DFT results

amorphous SiO2 with 2.1 OSiMe3 and 2.1 OH per nm², O atom (in O2; bonded to O, and to Si of the surface) of reacted O2 (turned into CH3O2 (with CH3 from the slab, on Si)), coverage 0.69 per nm² by r2SCAN on r2SCAN+rVV10 geometries (remark: one small patch, and a learned potential made the glass; the surface is metastable, as it has a lower form; other products may be lower) => Bader charge of O (ground state) -0.84 e, Bader charge of O (with the core hole, counting its charge) -0.46 e, adsorbate's gain of Bader electrons with the core hole (which overstates the charge transfer) 0.37
clean (10-10) surface of wurtzite ZnO, O atom (in C9H21O3Ti; bonded to C and Ti) of the adsorbed product of the step Ti(OiPr)4 → Ti(OiPr)3* + OiPr*, coverage 0.75 per nm² by r2SCAN on r2SCAN+rVV10 geometries (remark: the product may have lower forms) => Bader charge of O (ground state) -1.12 e, Bader charge of O (with the core hole, counting its charge) -0.69 e, adsorbate's gain of Bader electrons with the core hole (which overstates the charge transfer) 0.29
monoclinic hafnia (space group #14), complex of a La dopant on a Hf site and a H interstitial defect, charge 0 by r2SCAN meta-GGA => Bader charge of O (one atom 1.3 Å from the defect's centre) -1.34 e, Bader charge of O (one atom 2.0 Å from the defect's centre) -1.34 e, Bader charge of O (one atom 2.2 Å from the defect's centre) -1.29 e, Bader charge of O (one atom 2.3 Å from the defect's centre) -1.35 e, Bader charge of O (one atom 2.6 Å from the defect's centre) -1.32 e, Bader charge of Hf (one atom 2.6 Å from the defect's centre) 2.62 e
baddeleyite (zirconium dioxide), complex of a La dopant on a Zr site and an Y dopant on a Zr site, charge 0 by r2SCAN meta-GGA => Bader charge of O (mean over 2 atoms 3.2 Å from the defect's centre, the lower in value of 2 sorts there) -1.36 e, Bader charge of O (one atom 3.2 Å from the defect's centre, the higher in value of 2 sorts there) -1.29 e, Bader charge of O (one atom 3.4 Å from the defect's centre) -1.29 e, Bader charge of O (one atom 3.6 Å from the defect's centre) -1.38 e, Bader charge of O (mean over 2 atoms 4.0 Å from the defect's centre) -1.36 e, Bader charge of O (one atom 4.4 Å from the defect's centre) -1.35 e
beta-gallium(III) oxide, complex of a Hf dopant on a Ga site and a Mg dopant on a Ga site, charge 0, on the Ga site with 6 O at 1.94 to 2.07 Å, atom: O with 2 Ga at 1.86 to 2.02 Å, 1 Hf at 2.10 Å and 1 Mg at 2.19 Å, 2.1 Å from the defect by r2SCAN meta-GGA => Bader charge of O (ground state) -1.36 e, change in the Bader charge of O (from the perfect crystal) -0.05 e
alpha-aluminum oxide (space group #167), complex of a C dopant on an Al site and a Hf dopant on an Al site, charge +2 by r2SCAN meta-GGA => Bader charge of O (mean over 2 atoms 4.3 Å from the defect's centre) -1.67 e